First-principles data

Q: What does r2SCAN+rVV10 with HSE06 band edges give for hexagonal SrP (10-10) deposited on cubic BAs (110)?
A: The valence band offset ΔE_v (positive if lower in BAs) is -0.29 eV and the conduction band offset ΔE_c (positive if lower in BAs) is -0.91 eV.

Q: What does r2SCAN+rVV10 with HSE06 band edges give for HfO2 (001) (Pbca) deposited on cubic Tl2PtCl6 (100)?
A: The valence band offset ΔE_v (positive if lower in Tl2PtCl6) is -1.55 eV and the conduction band offset ΔE_c (positive if lower in Tl2PtCl6) is 1.90 eV.